Simulation summary

Si0.5Ge0.5(100)-2×1 capped with one H per dimer atom, etch step (*Ge)2(*SiH)GeH + H(g) → (*Ge)(*SiH)GeH2 + *Ge• (H• breaking the Ge-Ge back bond), 1.22 nm² cell by rev-vdW-DF2//r2SCAN+rVV10 (remark: not checked against measurements; one random arrangement of the alloy) -> energy of the product relative to the separated reactants -1.19 eV